Simulation summary

We ran rev-vdW-DF2 on HI adsorbed on the W(110) surface and found that its shortest bond from adsorbate I to surface W is 2.83 Å and its I-H bond length within the adsorbate is 1.73 Å.